Within AM05, NiCoGeSi (Pmm2) is found to have a density of states N(E) averaged over approximately EF ± 0.4 eV of 0.539 states/eV per atom.

Within AM05, η-Sn4Au (Ccce) is found to have a density of states N(E) averaged over approximately EF ± 0.4 eV of 0.393 states/eV per atom.